DFT results

the CaGa$_2$C$_2$(110) surface (space group #10) (5.1 Å film) was studied in PET-OMat-S (machine-learned potential), where its surface energy equals 0.2 J/m2. Within DFT-PBE, the ScYN$_2$(110) surface (space group #123) (9.4 Å film) (remark: doubtful: it includes the strain energy of another functional's geometry) is found to have a surface energy of 0.9 J/m2. Within DFT-PBE, the CuAl$_3$(11-20) surface (space group #166) (5.7 Å film) is found to have a surface energy of 1.0 J/m2. The (010) surface of Cd2SnO4 (space group Pbam) (10.1 Å film) was studied in DFT-PBE, where its surface energy equals 0.7 J/m2. Within MACE-MPA-0 (machine-learned potential), the (11-20) surface of Al4PAs2Sb (space group R3m) (10.2 Å film) is found to have a surface energy of 0.6 J/m2. Within BLYP, the CoPd(001) surface (space group #12) (8.7 Å film) (remark: doubtful: it includes the strain energy of another functional's geometry) is found to have a surface energy of 1.2 J/m2. Within PET-MAD-S 1.6 (machine-learned potential), the WC-type niobium nitride(11-20) surface (8.8 Å film) is found to have a surface energy of 3.3 J/m2. The (001) surface of alpha-cristobalite-like CO2 (space group P41212) (12.7 Å film) was studied in MACE-MPA-0 (machine-learned potential), where its surface energy equals -0.4 J/m2. the InGaO$_3$(0001) surface (space group #148) (18.8 Å film) was studied in SevenNet-l3i5 (machine-learned potential), where its surface energy equals 1.0 J/m2. the NaCl-type lithium iodide(110) surface (8.5 Å film) was studied in PBEsol+D3, where its surface energy equals 0.4 J/m2. the C40 tantalum digermanide(0001) surface (11.4 Å film) was studied in DFT-PBE, where its surface energy equals 1.7 J/m2. The (001) surface of KF (space group Fm-3m) (8.1 Å film) was studied in DFT-PBEsol (remark: doubtful: it includes the strain energy of another functional's geometry), where its surface energy equals 0.2 J/m2.